DFT results

When the nearest metal to an H on metal at an O vacancy holding one H (charge +1) in amorphous In-Ga-Zn oxide (In:Ga:Zn = 1:1:4) is calculated with LAK ΔSCF on r2SCAN geometries (remark: not checked against measurements; a learned potential made the glass; some sites include a lasting rearrangement of the glass), the Ga 2p binding energy shift scatter (1σ, 8 sites where the selected atom is Ga) is 0.19 eV and the Zn 2p binding energy shift scatter (1σ, 9 sites where the selected atom is Zn) is 0.29 eV.
When the nearest metal to an H on metal at an O vacancy holding one H (charge +1) in Ga2O3 (amorphous) is calculated with r2SCAN ΔSCF (remark: not checked against measurements; a learned potential made the glass; some sites include a lasting rearrangement of the glass), the Ga 2p binding energy shift scatter (1σ, 24 sites where the selected atom is Ga) is 0.22 eV.
We ran LAK ΔSCF on r2SCAN geometries on a metal with a share of the trapped electrons at an O vacancy holding one H (charge -1; with two electrons trapped on metals) in amorphous In-Ga-Zn-O (In:Ga:Zn = 5:1:3) (remark: not checked against measurements; a learned potential made the glass; most sites may ionize in a larger cell; most sites are probably less stable than at charge +1) and found that its Ga 2p binding energy shift scatter (1σ, 4 sites where the selected atom is Ga) is 0.32 eV and its In 3d binding energy shift scatter (1σ, 30 sites where the selected atom is In) is 0.20 eV.
When the nearest metal to an H on metal at an O vacancy holding two H (charge +2) in amorphous Ga-Zn-O with Ga:Zn = 1:2 is calculated with r2SCAN ΔSCF (remark: not checked against measurements; a learned potential made the glass), the Ga 2p binding energy shift scatter (1σ, 4 sites where the selected atom is Ga) is 0.45 eV.